First-principles data

Within r2SCAN+rVV10, Rb₃TeF (Pm3̄m) is found to have an elastic constant C11 of 46.5 GPa, an elastic constant C12 of 10.5 GPa and an elastic constant C44 of 12.0 GPa.

Within r2SCAN, Mg3Rh2Cu (Cmmm) is found to have an elastic constant C11 of 198 GPa, an elastic constant C12 of 54.6 GPa, an elastic constant C13 of 81.6 GPa, an elastic constant C22 of 194 GPa, an elastic constant C23 of 81.3 GPa and an elastic constant C33 of 168 GPa.

Fe₄Ir (I4/m) was studied in r2SCAN, where its elastic constant C11 equals 302 GPa, its elastic constant C12 equals 147 GPa, its elastic constant C13 equals 164 GPa, its elastic constant C33 equals 298 GPa, its elastic constant C44 equals 122 GPa and its elastic constant C66 equals 76.4 GPa.

Within r2SCAN+rVV10, C12H10O2 (P-1) is found to have an elastic constant C44 of 5.8 GPa, an elastic constant C55 of 9.4 GPa, an elastic constant C66 of 8.6 GPa, an elastic constant C14 of -1.3 GPa, an elastic constant C15 of -2.2 GPa and an elastic constant C16 of 5.3 GPa.

Within r2SCAN, CaAu3Ga (Pa-3) is found to have an elastic constant C11 of 97.7 GPa, an elastic constant C12 of 54.9 GPa and an elastic constant C44 of 37.8 GPa.

Nb2VFe3 (P63/mmc) was studied in r2SCAN, where its elastic constant C11 equals 334 GPa, its elastic constant C12 equals 134 GPa, its elastic constant C13 equals 107 GPa, its elastic constant C33 equals 329 GPa and its elastic constant C44 equals 75.6 GPa.

PdCu₅Si₂ (Immm) was studied in r2SCAN, where its elastic constant C11 equals 222 GPa, its elastic constant C12 equals 114 GPa, its elastic constant C13 equals 110 GPa, its elastic constant C22 equals 253 GPa, its elastic constant C23 equals 127 GPa and its elastic constant C33 equals 310 GPa.

GdMoO4Br (P-1) was studied in r2SCAN, where its elastic constant C24 equals 4.0 GPa, its elastic constant C25 equals -0.6 GPa, its elastic constant C26 equals -0.4 GPa, its elastic constant C34 equals 9.0 GPa, its elastic constant C35 equals 4.7 GPa and its elastic constant C36 equals -5.4 GPa.

Within r2SCAN, K2PdC2 (P-3m1) is found to have an elastic constant C11 of 40.0 GPa, an elastic constant C12 of 18.5 GPa, an elastic constant C13 of 11.3 GPa, an elastic constant C33 of 263 GPa, an elastic constant C44 of 5.8 GPa and an elastic constant C14 of -3.1 GPa.

Hf₃Zr₂ (Cmcm) was studied in r2SCAN, where its elastic constant C44 equals 50.0 GPa, its elastic constant C55 equals 50.0 GPa and its elastic constant C66 equals 53.7 GPa.

Ba₅YO₆ (C2/m) was studied in r2SCAN, where its elastic constant C11 equals 141 GPa, its elastic constant C12 equals 57.0 GPa, its elastic constant C13 equals 54.5 GPa, its elastic constant C22 equals 134 GPa, its elastic constant C23 equals 51.0 GPa and its elastic constant C33 equals 141 GPa.

TiAsSe₄ (C2/m) was studied in r2SCAN+rVV10, where its elastic constant C11 equals 32.7 GPa, its elastic constant C12 equals 27.6 GPa, its elastic constant C13 equals 28.6 GPa, its elastic constant C22 equals 90.8 GPa, its elastic constant C23 equals 28.5 GPa and its elastic constant C33 equals 93.1 GPa.